DFT results

## ZnPb2O2I2 (No. 12)
r²SCAN+rVV10 results
hole density of states mass: 1.4 m_e
effective density of valence states at 300 K: 4e+19 per cm³
distance to the next valence band: 0.14 eV

## CrSbBr6 (No. 5)
r²SCAN+U+rVV10 results
hole density of states mass: 5.2 m_e
effective density of valence states at 300 K: 3e+20 per cm³
distance to the next valence band of its spin: 0.07 eV

## MgCoBr4 (C2/m)
r²SCAN+U+rVV10 results
hole density of states mass: 2.4 m_e
effective density of valence states at 300 K: 9.4e+19 per cm³
distance to the next valence band of its spin: 0.15 eV

## AgN2Br (Amm2)
r²SCAN+rVV10 results
hole density of states mass: 2.5 m_e
effective density of valence states at 300 K: 9.8e+19 per cm³
distance to the next valence band: 0.08 eV

## Sn2SeS3 (No. 2)
r²SCAN+rVV10 results
hole density of states mass: 4.5 m_e
effective density of valence states at 300 K: 2.4e+20 per cm³
distance to the next valence band: 0.04 eV

## PdAs2F12 (No. 2)
r²SCAN+rVV10 results
hole density of states mass: 15 m_e
effective density of valence states at 300 K: 1.5e+21 per cm³
distance to the next valence band of its spin: 0.00 eV

## C17H17NO4Zn (No. 5)
r²SCAN+rVV10 results
hole density of states mass: 3.5 m_e
effective density of valence states at 300 K: 1.6e+20 per cm³
distance to the next valence band: 0.26 eV

## Pb2Li2O3 (No. 14)
r²SCAN+rVV10 results
hole density of states mass: 4.0 m_e
effective density of valence states at 300 K: 2e+20 per cm³
distance to the next valence band: 0.13 eV

## GePO3F (P21/c)
r²SCAN+rVV10 results
hole density of states mass: 2.7 m_e
effective density of valence states at 300 K: 1.1e+20 per cm³
distance to the next valence band: 0.07 eV

## AgMn(IO3)3 (P-1)
r²SCAN+rVV10 results
hole density of states mass: 13 m_e
effective density of valence states at 300 K: 1.2e+21 per cm³
distance to the next valence band of its spin: 0.00 eV

## FrH4I3 (No. 12)
r²SCAN+rVV10 results
hole density of states mass: 2.3 m_e
effective density of valence states at 300 K: 9e+19 per cm³
distance to the next valence band: 0.19 eV

## TiPtS4 (No. 10)
r²SCAN+rVV10 results
hole density of states mass: 1.4 m_e
effective density of valence states at 300 K: 4.1e+19 per cm³
distance to the next valence band: 0.08 eV

## GaPbBrCl4 (No. 12)
r²SCAN+rVV10 results
hole density of states mass: 3.5 m_e
effective density of valence states at 300 K: 1.6e+20 per cm³
distance to the next valence band: 0.14 eV

## PtSe2Br2 (No. 12)
r²SCAN+rVV10 results
hole density of states mass: 1.4 m_e
effective density of valence states at 300 K: 4.4e+19 per cm³
distance to the next valence band: 0.17 eV

## PtPbO4 (No. 12)
r²SCAN+rVV10 results
hole density of states mass: 3.1 m_e
effective density of valence states at 300 K: 1.4e+20 per cm³
distance to the next valence band: 0.35 eV

## titanium trisulfide (TiS3) (No. 11)
r²SCAN+rVV10 results
hole density of states mass: 1.6 m_e
effective density of valence states at 300 K: 5e+19 per cm³
distance to the next valence band: 0.10 eV

## PdSeS (No. 19)
r²SCAN+rVV10 results
hole density of states mass: 1.1 m_e
effective density of valence states at 300 K: 2.7e+19 per cm³
distance to the next valence band: 1.10 eV

## chalcostibite copper antimony disulfide (No. 62)
r²SCAN+rVV10 results
hole density of states mass: 3.1 m_e
effective density of valence states at 300 K: 1.4e+20 per cm³
distance to the next valence band: 0.00 eV

## CH8BeF4LiNO (P21/c)
r²SCAN+rVV10 results
hole density of states mass: 20 m_e
effective density of valence states at 300 K: 2.3e+21 per cm³
distance to the next valence band: 0.00 eV

## C6H20I4N2O2Pb (P21/c)
r²SCAN+rVV10 results
hole density of states mass: 0.48 m_e
effective density of valence states at 300 K: 8.4e+18 per cm³
distance to the next valence band: 0.30 eV

## phosphorus trioxide (P2O3) (No. 14)
r²SCAN+rVV10 results
hole density of states mass: 1.7 m_e
effective density of valence states at 300 K: 5.3e+19 per cm³
distance to the next valence band: 0.14 eV

## ScUBr6 (C2/m)
r²SCAN+rVV10 results
hole density of states mass: 27 m_e
effective density of valence states at 300 K: 3.5e+21 per cm³
distance to the next valence band of its spin: 0.00 eV

## FeCd2I6 (No. 12)
r²SCAN+U+rVV10 results
hole density of states mass: 6.9 m_e
effective density of valence states at 300 K: 4.5e+20 per cm³
distance to the next valence band of its spin: 0.00 eV

## lithium tellurite (Li2TeO3) (No. 2)
r²SCAN+rVV10 results
hole density of states mass: 6.9 m_e
effective density of valence states at 300 K: 4.5e+20 per cm³
distance to the next valence band: 0.42 eV